Calculated properties

Task: estimate the r2SCAN+rVV10//rev-vdW-DF2 result for the reaction CH2NH2* → CHNH2* + H* on Si/Ti-terminated C54-TiSi2(131) (axes a < b < c) (remark: not checked against measurements).
Answer: ΔE of reaction with adsorbates at infinite separation 0.14 eV

Task: estimate the PBEsol result for the complex formed by a Nb dopant on a W site and a N dopant on a Se site in 2H-WSe2 (#194) (2H polytype, at the measured lattice, charge 0, Cs symmetry, local vibrational mode: the highest of 3).
Answer: harmonic vibrational wavenumber 603 cm⁻¹

Q: What does binary-encounter-Bethe (BEB) theory on Hartree-Fock orbitals with an ωB97M-V threshold give for gaseous B(NMe2)2 (name: bis(dimethylamido)boron) (remark: not checked against measurements)?
A: The peak value of the total electron ionisation cross-section Q_ion is 17.3 Å² and the electron energy at the ionization cross section maximum is 76 eV.

Task: estimate the ωB97M-V/SMD//B3LYP-D4 with 12 explicit outer waters plus a DLPNO-CCSD(T) correction found without them result for the formation of neutral [VO2(C2H4NO2)(H2O)] from [VO(C2H5NO2)(OH)2(H2O)2]⁺ in aqueous solution with release of H⁺ and 2 H2O (ligand, in any protonation state: glycinate) (remark: the same calculation in ωB97M-V/SMD missed its lab check; the method's mean absolute error on like measurements is 1.9 log units).
Answer: negative base-10 logarithm of the acid dissociation constant at 25 °C -3.8

Task: estimate the ωB97M-V//ωB97X-D3(BJ) result for the gas-phase ion-pair formation e⁻ + CH2tBu → Me2C=CH2⁺ + CH3⁻ + e⁻ (parent molecule: neopentyl radical) (remark: not checked against measurements).
Answer: thermochemical threshold at 0 K 9.70 eV

Task: estimate the RPBE//rev-vdW-DF2 result for H–N bond scission of NH* to H* + N* over the Al/Co termination of CoAl(110) (remark: not checked against measurements).
Answer: ΔE of reaction with adsorbates at infinite separation -0.02 eV

Q: What does HSE06 ΔSCF on r2SCAN+rVV10 geometries give for an S atom (bonded to H and C, and to Si of the surface) of intact adsorbed PhSH on dried amorphous SiO2 surface with strained, exposed Si and a free OH density of 1.4 nm⁻² (θ = 0.69 nm⁻²) (remark: not checked against measurements; one small patch, and a learned potential made the glass; the surface is metastable, as it has a lower form)?
A: The core-level S 2p3/2 binding-energy shift (relative to S bonded to H and C in gaseous PhSH) is 1.54 eV.

Q: What does r2SCAN with semicore states give for an O atom (bonded to 3 In at 2.10 to 2.14 Å) in amorphous In-Ga-Zn oxide (In:Ga:Zn = 3:2:1) (defect-free, quenched sample 1) (remark: such values missed their lab check; a learned potential made the glass)?
A: The oxygen-17 quadrupolar coupling C_Q is 5.32 MHz.